Relaxed structures from a DFT study of an In vacancy near the interface of Al2O3 on cation-terminated In0.5Ga0.5As(001)

They can include metastable forms and reference structures, such as a clean host or a free molecule. Learned potentials proposed many of the starting structures, and made any amorphous part.

A periodic cell (Al58As48Ga28H2In27O98, net moment 1 μB), relaxed in r2SCAN:
261
Lattice="11.849 0 0 0 11.7451 0 0.4268 0.5867 31.418" pbc="T T T"
In 6.606 5.665 0.05
In 0.506 0.127 0.088
Ga 9.144 3.142 0.123
O 7.917 10.587 0.141
Ga 2.707 3.325 0.236
In 11.475 6.61 0.283
In 6.179 0.061 0.47
Ga 2.955 9.168 0.881
Ga 9.028 9.285 0.871
As 4.455 4.744 1.508
As 7.709 1.805 1.677
As 10.332 4.714 1.705
As 1.593 7.465 1.846
As 1.721 1.719 1.851
As 7.673 7.462 1.851
As 10.602 10.775 1.914
As 4.495 10.609 2.031
In 6.004 3.287 3.084
In 0.125 3.27 3.222
Ga 3.172 6.059 3.184
Ga 9.085 0.371 3.257
In 6.095 8.97 3.338
Ga 3.074 0.368 3.369
Ga 9.072 6.094 3.383
In 0.104 9.089 3.356
As 4.548 1.778 4.701
As 7.604 4.638 4.718
As 1.756 4.729 4.716
As 4.377 7.586 4.719
As 7.755 10.523 4.697
As 10.364 1.833 4.768
As 1.726 10.572 4.752
As 10.594 7.505 4.937
Ga 3.111 3.209 6.094
In 6.074 0.21 6.153
In 0.108 0.285 6.187
Ga 9.025 3.29 6.231
In 6.016 6.134 6.157
Ga 2.918 8.98 6.187
Ga 9.086 9.015 6.184
In 0.801 6.448 6.639
As 10.487 4.84 7.538
As 7.641 1.738 7.634
As 1.682 1.808 7.609
As 4.41 4.654 7.604
As 7.589 7.649 7.623
As 4.36 10.508 7.578
As 10.372 10.539 7.756
Ga 2.744 6.042 8.808
Ga 2.986 0.252 8.995
Ga 9.028 6.181 8.994
As 11.89 9.018 8.989
In 6.002 3.197 9.09
In 11.841 3.221 9.07
In 5.916 9.059 9.091
Ga 8.922 0.282 9.162
As 4.196 7.51 10.363
As 1.463 10.504 10.441
As 4.338 1.724 10.523
As 1.596 4.678 10.537
As 7.612 4.759 10.503
As 10.353 7.752 10.511
As 10.278 1.762 10.586
As 7.518 10.544 10.558
In 5.911 6.174 11.934
Ga 2.898 8.99 11.855
In 5.976 0.326 12.018
Ga 2.984 3.227 11.961
Ga 8.925 3.284 12
In 11.916 6.195 12.019
Ga 8.893 9.112 12.016
In 11.839 0.268 12.054
As 4.285 10.495 13.266
As 1.603 1.814 13.442
As 4.365 4.67 13.438
As 7.575 1.84 13.468
As 10.314 4.705 13.498
As 7.565 7.592 13.477
As 1.619 7.661 13.532
As 10.249 10.509 13.508
Ga 3.018 12.015 14.713
In 5.921 9.16 14.816
Ga 8.932 0.33 14.886
Ga 3.016 6.132 14.903
In 5.917 3.221 14.985
Ga 8.946 6.1 15.019
In 11.89 3.252 15.055
In 11.762 9.008 15.053
As 1.568 10.713 16.194
As 4.462 1.468 16.295
As 4.469 7.581 16.34
As 7.401 10.769 16.27
As 10.335 1.619 16.469
As 7.599 4.565 16.5
As 1.742 4.717 16.463
As 10.331 7.449 16.651
Ga 2.876 9.067 17.384
Ga 8.722 9.133 17.469
Ga 3.057 2.915 17.609
In 6.382 6.471 17.777
In 0.397 0.512 17.997
Ga 8.847 2.846 17.986
O 1.51 8.011 18.136
In 6.071 0.404 18.264
In 0.481 6.196 18.296
O 7.356 8.182 18.377
O 1.612 2.135 18.569
O 7.846 1.503 18.908
O 4.335 3.336 18.919
H 9.604 3.743 19.001
O 2.822 10.025 19.07
O 8.752 10.179 19.096
O 3.386 6.031 19.493
O 4.335 0.709 19.582
Al 1.366 8.992 19.579
O 5.736 10.263 19.669
O 0.742 4.631 19.752
Al 4.591 4.841 19.767
O 6.081 5.838 19.773
Al 7.229 9.31 19.755
O 11.519 9.349 19.832
O 11.667 11.777 19.929
Al 1.168 2.963 20.063
Al 10.202 10.648 20.11
Al 4.049 10.793 20.131
O 11.804 6.965 20.454
Al 4.393 2.25 20.565
Al 8.033 1.478 20.734
O 11.485 2.509 20.814
O 6.296 2.209 20.886
O 2.285 8.321 20.937
Al 3.124 6.816 20.983
O 9.596 0.494 21.102
O 2.621 2.934 21.076
Al 0.484 5.521 21.238
O 7.218 8.215 21.186
Al 6.225 6.715 21.346
Al 11.028 8.348 21.328
O 4.775 4.029 21.356
O 9.604 9.541 21.39
O 8.593 3.098 21.491
Al 11.451 0.847 21.618
O 3.213 10.62 21.785
Al 10.321 3.29 21.944
Al 6.737 3.691 21.899
O 7.37 11.929 21.911
O 2.15 5.663 21.977
O 4.578 6.933 21.974
O 4.331 1.197 22.16
O 10.99 4.915 22.228
O 6.958 5.442 22.346
O 1.277 0.926 22.378
Al 3.098 4.083 22.427
O 9.928 7.398 22.467
Al 8.521 8.555 22.488
O 0.365 9.051 22.516
Al 2.183 9.247 22.462
Al 6.011 1.088 22.606
Al 9.007 11.496 22.799
Al 2.9 12.104 22.813
O 10.892 11.438 23.009
O 11.041 2.323 23.25
O 6.55 2.697 23.349
Al 10.316 6.036 23.49
O 1.639 3.747 23.602
O 2.913 8.1 23.63
O 4.195 4.753 23.686
O 8.584 9.964 23.662
Al 1.072 2.06 23.786
Al 3.842 6.561 23.797
O 7.639 7.686 23.828
Al 11.836 10.226 23.81
O 8.868 1.167 23.946
Al 7.309 5.985 24.036
O 1.823 10.331 24.061
O 8.986 5.172 24.233
O 6.203 0.46 24.372
O 2.832 1.285 24.353
O 11.793 6.36 24.439
Al 7.362 1.78 24.597
Al 1.221 5.104 24.731
O 5.316 6.807 24.731
Al 10.344 1.677 24.902
Al 8.213 8.938 25.094
Al 2.438 8.981 25.097
O 12.125 1.441 25.23
Al 5.07 4.657 25.24
O 6.833 4.783 25.243
O 11.056 9.556 25.236
O 2.672 5.936 25.251
O 6.39 9.54 25.392
O 9.511 7.559 25.551
Al 8.57 4.141 25.714
Al 11.442 7.769 25.707
O 10.274 3.356 25.787
Al 3.731 1.46 25.879
Al 5.434 8.152 25.897
Al 6.114 11.223 25.853
O 4.661 3.028 25.961
O 7.865 2.518 26.064
O 1.282 8.316 26.218
O 3.765 8.749 26.219
O 9.783 0.495 26.274
O 1.073 4.298 26.311
O 4.609 11.8 26.536
O 8.629 9.695 26.694
Al 10.322 10.504 26.703
Al 0.778 1.044 26.839
O 4.574 5.36 26.911
Al 2.66 5.101 27.024
O 2.433 1.486 27.123
Al 11.456 3.66 27.096
Al 9.413 6.649 27.059
O 11.178 6.565 27.056
O 6.605 7.469 27.089
O 12.133 11.171 27.071
O 6.986 12.045 27.206
O 8.757 5.04 27.258
Al 8.497 1.276 27.373
Al 2.641 8.095 27.608
Al 4.9 3.661 27.738
O 11.588 2.062 27.873
O 1.957 6.451 27.985
Al 7.662 8.836 28.037
Al 5.639 6.331 28.145
O 3.145 3.805 28.211
O 10.855 9.448 28.217
O 4.206 7.557 28.424
O 6.085 9.711 28.442
Al 5.458 12.095 28.361
O 4.957 2.085 28.464
O 8.826 2.664 28.539
O 6.307 4.614 28.488
Al 12.146 6.202 28.455
O 8.898 7.461 28.47
Al 0.397 10.411 28.631
Al 8.054 4.221 28.736
O 11.787 4.49 28.689
O 1.995 9.523 28.706
Al 3.123 1.947 28.759
O 9.279 12.048 28.827
O 3.752 11.897 29.148
Al 10.61 1.399 29.242
Al 5.231 8.566 29.445
Al 10.024 8.47 29.468
O 8.467 9.498 29.523
O 11.463 7.175 29.69
O 11.794 11.766 29.739
O 6.233 7.121 29.768
Al 3.06 10.476 29.782
Al 8.118 11.157 29.8
O 6.561 12.024 29.841
O 1.761 2.127 29.922
Al 0.682 3.536 30.024
O 8.384 4.755 30.45
O 10.935 2.677 30.577
O 4.215 9.381 30.599
H 4.163 3.245 30.686
O 1.538 4.663 31.053
O 10.492 8.814 31.186
O 2.192 10.799 31.277

A periodic cell (Al58As48Ga28H2In27O98, net moment 1 μB), relaxed in r2SCAN:
261
Lattice="11.849 0 0 0 11.7451 0 0.4268 0.5867 31.418" pbc="T T T"
In 6.506 5.644 0.033
In 0.464 0.109 0.095
Ga 9.066 3.123 0.085
O 7.818 10.579 0.171
Ga 2.648 3.311 0.293
In 11.389 6.597 0.304
In 6.061 0.037 0.499
Ga 2.902 9.17 0.881
Ga 8.936 9.272 0.884
As 4.353 4.765 1.54
As 7.603 1.815 1.645
As 10.239 4.667 1.675
As 1.526 7.481 1.849
As 7.482 7.481 1.782
As 1.644 1.672 1.886
As 10.526 10.782 1.891
As 4.332 10.648 2.11
In 5.877 3.26 3.083
Ga 8.995 0.404 3.21
In 11.855 3.183 3.218
Ga 3.069 6.093 3.222
Ga 8.855 6.05 3.219
In 5.947 8.97 3.339
In 0.094 9.147 3.347
Ga 2.846 0.335 3.55
As 10.299 7.545 4.615
As 7.635 10.565 4.608
As 4.416 1.797 4.742
As 1.67 4.649 4.688
As 7.47 4.658 4.679
As 10.284 1.759 4.795
As 4.253 7.623 4.798
As 1.417 10.62 5.05
In 6.039 0.264 6.121
Ga 8.886 3.246 6.117
In 11.912 6.16 6.138
Ga 9.094 9.149 6.06
Ga 2.983 3.176 6.204
In 5.976 6.186 6.186
Ga 2.942 9.151 6.275
In 11.254 11.779 6.689
As 1.553 1.627 7.552
As 7.608 1.761 7.609
As 10.348 4.647 7.595
As 4.377 4.682 7.633
As 7.678 7.686 7.556
As 4.451 10.551 7.639
As 1.624 7.619 7.777
Ga 9.306 0.397 8.816
Ga 3.014 0.279 9.006
Ga 9.055 6.203 8.982
As 11.934 9.141 8.987
In 0.168 3.225 9.075
In 6.025 3.237 9.089
In 6.111 9.12 9.086
Ga 3.107 6.14 9.155
As 7.854 10.629 10.357
As 4.429 1.703 10.521
As 7.696 4.743 10.508
As 10.546 7.65 10.474
As 1.645 10.414 10.474
As 10.417 1.784 10.562
As 1.741 4.689 10.575
As 4.523 7.598 10.552
In 6.196 0.298 11.882
Ga 9.077 9.124 11.906
In 11.964 0.235 12.003
Ga 3.106 3.204 11.984
Ga 9.041 3.27 11.983
Ga 3.076 9.002 11.955
In 0.196 6.154 12.078
In 6.121 6.15 12.059
As 4.488 10.533 13.254
As 1.709 1.786 13.431
As 7.679 1.827 13.441
As 4.476 4.658 13.465
As 10.416 4.68 13.516
As 7.763 7.634 13.481
As 10.371 10.502 13.478
As 1.738 7.658 13.562
Ga 3.161 12.017 14.696
In 6.054 9.148 14.819
Ga 9.028 0.308 14.855
Ga 3.121 6.118 14.925
In 6.026 3.196 14.99
Ga 9.081 6.111 15.03
In 11.984 3.211 15.055
In 11.861 9.014 15.057
As 1.683 10.719 16.173
As 4.541 1.482 16.312
As 4.564 7.583 16.343
As 7.492 10.78 16.268
As 10.41 1.591 16.462
As 7.706 4.566 16.491
As 1.812 4.71 16.459
As 10.428 7.464 16.669
Ga 2.951 9.062 17.39
Ga 8.789 9.135 17.471
Ga 3.103 2.914 17.61
In 6.464 6.45 17.777
In 0.47 0.49 17.988
Ga 8.921 2.825 17.981
O 1.569 8.017 18.128
In 6.117 0.404 18.267
In 0.55 6.193 18.292
O 7.42 8.177 18.37
O 1.651 2.135 18.568
O 7.884 1.511 18.905
O 4.366 3.345 18.924
H 9.688 3.704 19.002
O 2.858 10.032 19.07
O 8.783 10.19 19.092
O 3.387 6.032 19.495
O 4.367 0.716 19.585
Al 1.396 9.001 19.568
O 0.758 4.63 19.748
Al 7.264 9.311 19.74
O 5.77 10.269 19.653
Al 4.605 4.853 19.769
O 6.094 5.85 19.769
O 11.547 9.353 19.82
O 11.693 11.783 19.919
Al 1.188 2.962 20.058
Al 10.229 10.654 20.103
Al 4.08 10.802 20.133
O 11.827 6.968 20.449
Al 4.415 2.26 20.563
Al 8.053 1.489 20.731
O 11.507 2.513 20.82
O 6.314 2.218 20.879
O 2.301 8.333 20.934
Al 3.13 6.823 20.984
O 9.617 0.5 21.095
O 2.638 2.939 21.075
Al 0.493 5.521 21.234
O 7.233 8.222 21.175
Al 6.234 6.727 21.344
Al 11.047 8.349 21.319
O 4.79 4.038 21.358
O 9.626 9.543 21.38
O 8.609 3.107 21.489
Al 11.468 0.848 21.607
O 3.23 10.632 21.786
Al 10.335 3.293 21.943
Al 6.748 3.7 21.896
O 7.387 11.941 21.907
O 2.158 5.668 21.978
O 4.586 6.939 21.969
O 4.345 1.21 22.161
O 10.995 4.92 22.222
O 6.965 5.451 22.342
O 1.285 0.935 22.377
Al 3.103 4.087 22.428
O 9.935 7.4 22.457
Al 8.534 8.561 22.478
O 0.373 9.055 22.511
Al 2.191 9.259 22.458
Al 6.025 1.095 22.602
Al 9.022 11.503 22.793
Al 2.911 12.12 22.81
O 10.905 11.443 22.999
O 11.042 2.337 23.26
O 6.563 2.703 23.343
Al 10.309 6.036 23.481
O 1.637 3.752 23.601
O 2.912 8.107 23.623
O 8.59 9.972 23.649
O 4.192 4.759 23.688
Al 1.065 2.065 23.787
Al 3.835 6.566 23.795
O 7.636 7.698 23.815
Al 11.837 10.228 23.806
O 8.879 1.164 23.948
Al 7.299 5.998 24.035
O 1.822 10.337 24.058
O 8.977 5.184 24.233
O 6.208 0.467 24.371
O 2.828 1.294 24.353
O 11.777 6.364 24.441
Al 7.371 1.782 24.589
Al 1.207 5.109 24.727
O 5.309 6.823 24.722
Al 10.337 1.694 24.915
Al 2.426 8.982 25.09
Al 8.2 8.952 25.082
O 12.116 1.449 25.233
Al 5.059 4.661 25.244
O 6.819 4.796 25.241
O 2.654 5.946 25.242
O 11.044 9.566 25.229
O 6.377 9.558 25.382
O 9.493 7.577 25.552
Al 8.555 4.154 25.715
Al 11.423 7.774 25.705
O 10.261 3.371 25.798
Al 3.714 1.471 25.885
Al 5.419 8.171 25.883
Al 6.105 11.239 25.858
O 4.642 3.038 25.969
O 7.856 2.527 26.052
O 1.265 8.322 26.209
O 3.749 8.756 26.214
O 9.767 0.513 26.297
O 1.055 4.308 26.312
O 4.595 11.813 26.537
O 8.607 9.714 26.682
Al 10.303 10.514 26.694
Al 0.761 1.05 26.843
O 4.541 5.374 26.903
Al 2.634 5.113 27.023
O 2.413 1.499 27.126
Al 11.442 3.671 27.106
O 11.153 6.579 27.062
Al 9.387 6.67 27.061
O 6.576 7.488 27.085
O 12.118 11.175 27.064
O 6.965 12.061 27.222
O 8.721 5.067 27.253
Al 8.469 1.302 27.389
Al 2.618 8.102 27.599
Al 4.865 3.674 27.745
O 11.568 2.067 27.878
O 1.929 6.461 27.982
Al 7.634 8.864 28.03
Al 5.599 6.353 28.134
O 3.114 3.821 28.219
O 10.828 9.459 28.216
O 4.171 7.573 28.425
O 6.05 9.727 28.436
Al 5.424 12.108 28.364
O 4.922 2.098 28.474
O 8.748 2.699 28.528
O 6.258 4.639 28.488
Al 12.12 6.219 28.463
O 8.865 7.486 28.468
Al 12.233 10.403 28.615
Al 8 4.252 28.724
O 11.767 4.503 28.701
O 1.979 9.524 28.694
Al 3.09 1.959 28.768
O 9.239 12.088 28.868
O 3.713 11.906 29.148
Al 10.62 1.372 29.251
Al 5.2 8.583 29.442
Al 9.984 8.491 29.471
O 8.439 9.537 29.51
O 11.446 7.204 29.695
O 11.783 11.75 29.729
O 6.194 7.134 29.754
Al 3.031 10.48 29.779
Al 8.067 11.186 29.822
O 1.722 2.129 29.93
O 6.497 12.028 29.861
Al 0.641 3.536 30.04
O 8.317 4.776 30.44
O 10.891 2.666 30.567
O 4.194 9.399 30.608
H 4.109 3.222 30.75
O 1.483 4.643 31.1
O 10.399 8.784 31.21
O 2.138 10.78 31.261

A periodic cell (Al58As48Ga28H2In27O98, charge -1, net moment 2 μB), relaxed in r2SCAN:
261
Lattice="11.849 0 0 0 11.7451 0 0.4268 0.5867 31.418" pbc="T T T"
In 6.542 5.649 0.047
In 0.488 0.121 0.099
Ga 9.109 3.138 0.116
O 7.902 10.597 0.146
Ga 2.683 3.325 0.278
In 11.439 6.605 0.295
In 6.155 0.06 0.482
Ga 2.936 9.176 0.885
Ga 8.995 9.28 0.881
As 4.4 4.756 1.547
As 7.675 1.813 1.682
As 10.282 4.704 1.694
As 1.563 7.476 1.848
As 7.555 7.478 1.79
As 1.695 1.696 1.87
As 10.578 10.778 1.912
As 4.449 10.635 2.043
In 5.949 3.277 3.107
In 0.069 3.232 3.214
Ga 3.113 6.093 3.232
Ga 9.057 0.371 3.263
Ga 8.919 6.081 3.286
In 6.025 8.974 3.348
Ga 3.022 0.358 3.434
In 0.11 9.118 3.367
As 4.481 1.815 4.744
As 7.554 4.626 4.72
As 1.695 4.69 4.717
As 10.326 7.579 4.723
As 7.684 10.55 4.67
As 10.349 1.802 4.79
As 4.343 7.595 4.774
As 1.717 10.549 4.835
In 6.068 0.261 6.161
Ga 3.045 3.22 6.202
Ga 8.968 3.238 6.229
In 5.997 6.133 6.2
Ga 9 9.072 6.213
In 11.905 0.23 6.293
In 0.135 6.228 6.266
Ga 3.043 9.089 6.309
As 7.601 7.609 7.639
As 1.707 1.736 7.666
As 7.634 1.725 7.666
As 4.394 4.685 7.665
As 10.342 4.712 7.659
As 4.46 10.583 7.657
As 1.632 7.76 7.827
As 10.375 10.422 7.775
Ga 8.993 0.224 9.14
In 6.016 3.21 9.13
In 11.936 3.211 9.109
Ga 3.037 6.182 9.126
In 6.018 9.081 9.12
Ga 3.008 0.203 9.163
Ga 9.046 6.238 9.155
As 1.517 10.302 10.246
As 10.498 7.854 10.302
As 7.65 4.703 10.544
As 4.395 1.741 10.562
As 10.366 1.704 10.582
As 1.655 4.728 10.57
As 4.448 7.575 10.593
As 7.603 10.54 10.602
In 11.873 6.291 11.937
Ga 9.03 8.985 11.929
Ga 2.949 9.092 11.858
In 11.996 11.85 11.914
In 6.035 0.318 12.033
Ga 3.017 3.231 11.983
Ga 9.013 3.236 12.001
In 6.068 6.129 12.075
As 4.368 10.5 13.316
As 1.637 1.756 13.398
As 10.321 10.472 13.442
As 7.645 1.82 13.479
As 4.411 4.648 13.474
As 10.386 4.702 13.478
As 7.683 7.593 13.545
As 1.668 7.66 13.491
Ga 3.067 12.012 14.713
Ga 9.017 0.284 14.845
In 5.99 9.139 14.837
Ga 3.041 6.134 14.885
In 5.975 3.193 14.993
In 11.942 3.215 15.005
Ga 9.027 6.068 15.03
In 11.814 8.994 15.012
As 1.607 10.701 16.19
As 4.496 1.465 16.309
As 4.5 7.57 16.343
As 7.471 10.762 16.267
As 10.378 1.602 16.449
As 1.772 4.698 16.439
As 7.652 4.546 16.51
As 10.39 7.444 16.654
Ga 2.905 9.058 17.385
Ga 8.765 9.115 17.47
Ga 3.082 2.917 17.601
In 6.417 6.454 17.764
In 0.429 0.504 17.98
Ga 8.888 2.824 17.971
O 1.547 7.992 18.146
In 6.1 0.394 18.244
In 0.494 6.183 18.256
O 7.391 8.165 18.375
O 1.639 2.131 18.571
O 7.868 1.498 18.91
O 4.35 3.337 18.928
H 9.663 3.69 19.001
O 2.836 10.02 19.078
O 8.771 10.167 19.105
O 3.401 6.03 19.501
O 4.362 0.705 19.593
Al 1.381 8.979 19.577
O 0.755 4.637 19.745
Al 7.245 9.3 19.74
O 5.749 10.249 19.665
Al 4.609 4.844 19.767
O 6.099 5.838 19.776
O 11.537 9.351 19.836
O 11.68 11.779 19.922
Al 1.184 2.968 20.053
Al 10.219 10.646 20.104
Al 4.066 10.789 20.127
O 11.822 6.976 20.468
Al 4.407 2.254 20.557
Al 8.049 1.483 20.728
O 11.507 2.511 20.822
O 6.311 2.214 20.888
O 2.3 8.326 20.947
Al 3.136 6.82 20.984
O 9.612 0.5 21.103
O 2.631 2.939 21.078
Al 0.498 5.526 21.229
O 7.234 8.217 21.185
Al 6.236 6.72 21.342
Al 11.044 8.353 21.332
O 4.789 4.035 21.36
O 9.626 9.554 21.404
O 8.607 3.104 21.492
Al 11.468 0.841 21.599
O 3.228 10.629 21.793
Al 10.336 3.292 21.94
Al 6.749 3.698 21.895
O 7.384 11.937 21.912
O 2.163 5.667 21.982
O 4.59 6.939 21.978
O 4.342 1.216 22.166
O 11.002 4.918 22.221
O 6.97 5.449 22.348
O 1.284 0.93 22.379
Al 3.11 4.086 22.424
O 9.933 7.403 22.471
Al 8.53 8.563 22.486
O 0.375 9.057 22.524
Al 2.193 9.257 22.464
Al 6.024 1.101 22.596
Al 9.022 11.5 22.792
Al 2.913 12.12 22.807
O 10.905 11.45 23.013
O 11.047 2.344 23.264
O 6.563 2.707 23.349
Al 10.323 6.033 23.479
O 1.647 3.75 23.604
O 2.918 8.107 23.632
O 4.198 4.759 23.689
O 8.588 9.973 23.663
Al 1.069 2.066 23.783
Al 3.844 6.566 23.791
O 7.64 7.695 23.828
Al 11.842 10.233 23.813
O 8.879 1.168 23.947
Al 7.319 5.992 24.034
O 1.825 10.336 24.07
O 8.993 5.181 24.237
O 6.208 0.469 24.37
O 2.834 1.29 24.354
O 11.789 6.362 24.442
Al 7.372 1.784 24.59
Al 1.221 5.106 24.727
O 5.31 6.815 24.734
Al 10.347 1.687 24.904
Al 8.209 8.948 25.092
Al 2.434 8.983 25.097
O 12.127 1.447 25.232
Al 5.071 4.669 25.241
O 6.835 4.797 25.244
O 2.667 5.942 25.25
O 11.054 9.563 25.237
O 6.385 9.552 25.391
O 9.505 7.571 25.559
Al 8.569 4.148 25.716
Al 11.435 7.772 25.707
O 10.271 3.363 25.796
Al 3.728 1.47 25.88
Al 5.427 8.164 25.893
Al 6.113 11.236 25.852
O 4.658 3.039 25.965
O 7.864 2.524 26.057
O 1.276 8.318 26.217
O 3.759 8.758 26.221
O 9.781 0.504 26.28
O 1.068 4.304 26.311
O 4.608 11.811 26.537
O 8.62 9.707 26.692
Al 10.317 10.511 26.701
Al 0.776 1.048 26.841
O 4.563 5.369 26.91
Al 2.651 5.11 27.022
O 2.429 1.493 27.124
Al 11.455 3.666 27.101
O 11.17 6.571 27.06
Al 9.404 6.659 27.063
O 6.594 7.481 27.089
O 12.13 11.175 27.071
O 6.982 12.055 27.211
O 8.745 5.053 27.259
Al 8.491 1.289 27.376
Al 2.631 8.101 27.606
Al 4.888 3.668 27.739
O 11.584 2.065 27.875
O 1.947 6.456 27.985
Al 7.651 8.85 28.035
Al 5.624 6.341 28.14
O 3.135 3.813 28.212
O 10.846 9.455 28.219
O 4.19 7.566 28.423
O 6.071 9.719 28.441
Al 5.45 12.104 28.364
O 4.946 2.094 28.469
O 8.797 2.678 28.534
O 6.289 4.625 28.485
Al 12.137 6.21 28.461
O 8.885 7.473 28.471
Al 0.393 10.412 28.628
Al 8.033 4.233 28.734
O 11.783 4.495 28.695
O 1.99 9.526 28.702
Al 3.112 1.956 28.764
O 9.272 12.065 28.836
O 3.741 11.902 29.148
Al 10.619 1.392 29.247
Al 5.217 8.574 29.444
Al 10.009 8.481 29.471
O 8.457 9.517 29.516
O 11.457 7.188 29.692
O 11.792 11.762 29.737
O 6.212 7.124 29.759
Al 3.05 10.48 29.782
Al 8.108 11.173 29.806
O 6.546 12.031 29.846
O 1.746 2.13 29.923
Al 0.667 3.538 30.036
O 8.349 4.759 30.448
O 10.917 2.675 30.573
O 4.205 9.387 30.602
H 4.138 3.255 30.717
O 1.515 4.658 31.077
O 10.458 8.807 31.195
O 2.171 10.794 31.269
